LAK on r²SCAN geometries gives an O atom (bonded to 4 Zn; 3.13 Å from the defect) at an O vacancy (charge 0; the missing O was bonded to 1 In, 1 Ga and 1 Zn; nearest metals Ga at 1.7 Å, Zn at 1.8 Å, In at 2.4 Å, Zn at 3.2 Å and In at 3.4 Å) in InGaZnO$_{4}$ in the amorphous state (remark: such values missed their lab check; a learned potential made the glass) a C_Q (e²qQ/h) of ¹⁷O of -1.66 MHz. RPBE//r²SCAN+rVV10 gives the etch step (*NH)(*O)2SiF + HCl(g) → (*O)2SiClF···*NH2 (HCl adding across the Si-N back bond; NH in place of one of the site's O neighbours) on hydroxylated α-cristobalite SiO$_{2}$(101) surface with a single-silanol density of 4.9 OH/nm² (surface unit cell of 1.63 nm²) (remark: not checked against measurements) an adsorption energy of the unreacted molecule (negative = exothermic) of -0.04 eV, an energy of reaction, separated reactants to product of 0.63 eV and a lowest reaction energy found among the sites, separated reactants to product of 0.61 eV. r²SCAN+rVV10 gives the band of the symmetric B-Cl stretch of Cl bonded to B and Ru (mixed with the motion of the slab's own bonds; skeletal bend at Ru bonded to B, Cl and 9 Ru; one mode per cell) at the reacting site after the step BCl3 → BCl2* + Cl* on Ru(0001) with no preadsorbed species (1.0 nm² supercell) (remark: such values missed their lab check in r2SCAN+rVV10; the product may have lower forms) a vibrational frequency in the harmonic approximation of 306 cm-1. r²SCAN with HSE06 band edges + a polaron self-interaction correction gives lithium incorporated on the hafnium sublattice (LiHf) in monoclinic hafnium(IV) oxide in P2$_{1}$/c, no. 14 (remark: a charge may not be stable; such peaks were too low in GaN) a vertical emission energy for radiative electron capture by the -2 state of 2.87 eV.